Calculations on one impact of a neutral 25 eV Xe atom on monolayer of MoS2 (incident along the normal, aimed at a point 0.1 Å from the highest Mo atom, on a line that passes 1.77 Å from S at the top and 1.80 Å from S at the top, slab at 0 K) with r2SCAN molecular dynamics (remark: not checked against measurements; a longer run might end differently; one trajectory, not a mean) yield a N$_{broken}$ (slab bonds, final) of 0.00.
Calculations on one impact of a neutral 25 eV Ar atom on α-cristobalite SiO2(101) with 4.9 Si-H per nm² (incident along the normal, on a line that passes 0.66 Å from H 0.8 Å above the top and 1.16 Å from Si 0.5 Å below the top, slab at 0 K) with r2SCAN molecular dynamics (remark: not checked against measurements; an atom too slow to escape was removed all the same; one trajectory, not a mean) yield a number of slab bonds broken and not re-formed between the remaining atoms after relaxation of 0.00.